- Ag12Ga3Sn (space group P4/mmm): HSE06 volume 17.8 Å³/atom
- Ba3Mn2FeO9 (space group P3m1, No. 156): MACE-MPA-0 (machine-learned potential) (remark: doubtful) volume 13.0 Å³/atom